DFT results

CuPt-ordered Ga2AsSb (11-20) (R3m), 8.5 Å film by DFT-LDA -> electron affinity χ 4.07 eV